Simulation summary

compound  space group  case  functional  absorption coefficient α at λ = 1550 nm from the HSE06 band structure [per μm]  independent-particle optical dielectric constant from the HSE06 band structure
MgHgSi2P4  I-4  wavelength: 1550  HSE06 with independent particles  0  8.67